DFT results

HSE06 run on beta-Ga2O3 (C2/m), iron incorporated on the gallium sublattice, charge -1, spin 2, on the Ga site with 6 O at a mean 2.00 Å, about Cs symmetry, nucleus: Fe with 6 O at 2.01 to 2.22 Å, part of the defect and with the most spin finished: net spin on the atom (in its Voronoi cell) = 3.701 electrons, net s spin on the atom (in its PAW sphere) = 0.015 electrons, net p spin on the atom (in its PAW sphere) = 0.017 electrons, net d spin on the atom (in its PAW sphere) = 3.639 electrons
RPBE//r2SCAN+rVV10 run on bare TiN film surface, (100) orientation, reaction ZrCp(NMe2)3 → Zr(C5H5)(NMe2)2* + NMe2* (dissociative adsorption), 1.16 nm² surface cell (remark: not checked against measurements; its electronic state is in doubt) finished: adsorption energy before reaction (negative if bound) = 1.44 eV, reaction energy (from the separated reactants to the product) = 0.84 eV, reaction energy (from the separated reactants to the product, at the best site found) = 0.85 eV
TASK on r2SCAN+rVV10 geometries run on a shorted capacitor of polar (Pca21) Hf0.5Zr0.5O2 (001) between Ti-ended TiN(111) electrodes, 8 cation planes thick, ordered alloy, rock-salt TiN strained to fit the film, abrupt single-domain model, polarization counted from cubic fluorite, with Al in place of the metal of the electrode's first plane at its top interface (remark: not checked against measurements; electrons in the film probably pin an interface's barrier; such voltages were far off in lab checks, mostly with the wrong sign) finished: built-in voltage (top electron barrier minus bottom, at zero displacement field) = -0.13 V
r2SCAN run on sphalerite-type CdTe, cadmium–tellurium divacancy, lowest-energy configuration for each charge state (remark: not checked against measurements) finished: relaxation volume (charge +2, Fermi level at the valence band top) = 24.7 Å³, relaxation volume (charge +2, Fermi level at the conduction band bottom) = 50.2 Å³, slope of the formation energy with tensile biaxial strain in the (001) plane (charge +2, Fermi level at the valence band top, minimum over orientations) = -68 meV/%, slope of the formation energy with tensile biaxial strain in the (001) plane (charge +2, Fermi level at the valence band top, maximum over orientations) = 14 meV/%, slope of the formation energy with tensile strain under uniaxial stress along [110] (charge +2, Fermi level at the valence band top, minimum over orientations) = -42 meV/%, slope of the formation energy with tensile strain under uniaxial stress along [110] (charge +2, Fermi level at the valence band top, maximum over orientations) = 23 meV/%